Compound  System  Functional  Remark  Quadrupole coupling C_Q of ¹⁷O [MHz]
amorphous In-Ga-Zn-O (In:Ga:Zn = 3:1:1)  O atom (bonded to 3 In at 2.08 to 2.17 Å), no defects, quench #3  LAK on r2SCAN geometries  such values missed their lab check; a learned potential made the glass  -3.86